Computed values

[r2SCAN+rVV10] α-cristobalite SiO2(101) with a single-silanol density of 4.9 nm⁻², band of the wag of CH2 bonded to C and N (mixed with the umbrella of CH3 bonded to C; 3 modes per cell) at the reacting site after the step O-H* + Hf(NEtMe)4 → O-Hf(NEtMe)3* + HNEtMe, supercell cross-section 1.6 nm² (remark: the product may have lower forms): share of the named motion in the band = 51 %
[r2SCAN+rVV10] Si(100)-(2×1):H with one H bonded to each Si of every dimer, band of the rock of CH3 bonded to C (mixed with the C-C stretch of CH3 bonded to C; the higher in wavenumber of 2 such; one mode per cell) at the reacting site after the step Si-H* + Hf(NEtMe)4 → Si-NEtMe* + HfH(NEtMe)3, supercell cross-section 1.2 nm² (remark: the product may have lower forms): share of the named motion in the band = 32 %
[r2SCAN+rVV10] hydroxylated monoclinic HfO2(-111), with 2.3 terminal OH and 2.3 bridging OH per nm², band of the skeletal bend at C bonded to C and three F (mixed with the skeletal bend at C bonded to C and two O; antisymmetric C-F stretch of CF bonded to C and two F; the 2nd highest in wavenumber of 4 such; one mode per cell) at the reacting site after the step OH* + CF3COOH → O2CCF3* + H2O, 1.3 nm² cell (remark: the product may have lower forms): share of the named motion in the band = 48 %
[r2SCAN+rVV10] bare α-Al2O3(0001), band of the Al-O stretch of O bonded to two Al and Hf (mixed with the skeletal bend at Al bonded to six O; one mode per cell) at the reacting site after the step HfCl4 → HfCl3* + Cl*, 1.4 nm² cell (remark: the product may have lower forms; less sure, as it couples to atoms that were held): share of the named motion in the band = 45 %
[r2SCAN+rVV10] β-phase Si3N4 (0001) surface with areal densities of 6.0 NH2/nm² and 6.0 NH/nm², band of the rock of CH3 bonded to Si (the highest in wavenumber of 3 such; 2 modes per cell) at the reacting site after the step N-H* + SiMe2(NMe2)2 → N-SiMe2(NMe2)* + HNMe2, supercell cross-section 1.5 nm² (remark: the product may have lower forms): share of the named motion in the band = 59 %
[r2SCAN+rVV10] clean Ge(001)-2×1, band of the rock of SiH3 bonded to Si (2 modes per cell) at the reacting site after the step Si2H6(g) → Si2H5* + H* (at neighbouring atoms of two dimers in one row (bare Ge and bare Ge)), 2.6 nm² cell (remark: the product may have lower forms): share of the named motion in the band = 59 %